DFT results

r²SCAN gives the Mg_Ti defect in TiB2 [#191] a QTAIM atomic charge q(Mg) of 1.68 e, a magnetic moment on the Mg atom of 0 Bohr magnetons, a relaxation volume ΔV_rel of 1.8 Å³, a d_min(Mg-B) of 2.39 Å and a d_min(Mg-Ti) of 3.02 Å.